Calculated properties

When AgGdS2 in #109 is calculated with PET-OMat-S (machine-learned potential) (remark: without LO-TO splitting), the highest optical phonon frequency at Γ is 281 1/cm.
We ran r2SCAN on Ga2Co2Yb in #139 (remark: doubtful) and found that its unit-cell parameter a is 4.018 Å and its lattice parameter c is 9.826 Å.
We ran MACE-MPA-0 (machine-learned potential) on AlNi2Y2 in #71 and found that its average volume per atom is 19.1 Å³ per atom.
When MgZnSe2 in Pmn21 is calculated with MS2 (remark: doubtful: it includes the strain energy of another functional's geometry), the energy relative to the I-42d ordering is 1.547 meV/atom.
We ran MACE-MPA-0+D3(BJ) (machine-learned potential) on As2TeO6 in #64 and found that its softest optical mode frequency at q = 0 (negative if unstable) is -102.0 1/cm.
When Sc6GeC in #10 is calculated with r2SCAN, the calculated density is 3.283 g/cm3, the mean NN distance is 2.577 Å, the unit-cell parameter a is 6.578 Å, the cell parameter along the b axis is 3.279 Å, the lattice parameter c is 8.392 Å and the cell angle beta (conventional cell) is 98.06 degrees.
When TaRhGa in Pnma is calculated with PBEsol, the Debye temperature (elastic) is 288.9 K.
When In5GaS8 in I-4 is calculated with PBEsol, the density of states N(E) averaged over approximately EF ± 0.4 eV is 0.245 states/eV per atom.
We ran PET-OMAD-S (machine-learned potential) on BaTiSe3 in P63/mmc (-1% uniaxial strain along [0001]) and found that its strain-induced change in total energy is 0.646 meV/atom and its uniaxial stress (+ tensile, − compressive) is -0.853 GPa.
We ran TM on PdCoO3 in #161 and found that its density of states N(E) averaged over approximately EF ± 0.2 eV is 0.658 states/eV per atom.
We ran r2SCAN on Au9CuAg2 in #12 (-0.75% biaxial strain in the (100) plane) and found that its unit-cell parameter a is 14.16 Å, its cell parameter along the b axis is 5.771 Å, its lattice parameter c is 4.971 Å, its calculated density is 16.77 g/cm3, its mean NN distance is 2.838 Å and its minimum first-shell distance around Ag is 2.876 Å.
We ran r2SCAN on In3ScSr2O8 in #166 and found that its average volume per atom is 14.9 Å³ per atom.
When hexagonal InN is calculated with PBEsol, the softest optical mode frequency at q = 0 (negative if unstable) is 83.70 1/cm.
We ran MVS on Pd2CoTi2Si4 in #164 (on the lattice of Ti2CoNi2Si4) and found that its density of states N(E) averaged over approximately EF ± 0.2 eV is 0.531 states/eV per atom.
When Zn7S5SeTe in #160 (+1% uniaxial strain along [0001]) is calculated with Stillinger-Weber (force field), the average volume per atom is 21.8 Å³ per atom.
When Mo4ZrHfO16 in #5 (+1% biaxial strain in the (001) plane, other dimensions held) is calculated with PBEsol, the effective mass of electrons is 1.61 mₑ.